DFT results

| formula | space group | system | functional | surface energy [J/m2] |
|---|---|---|---|---|
| BiGaO3 | Pnma | (120) slab | DFT-r2SCAN | 0.7 |
| ordered Sn0.8Ge0.2 | Imma | (015) slab | DFT-r2SCAN | 0.8 |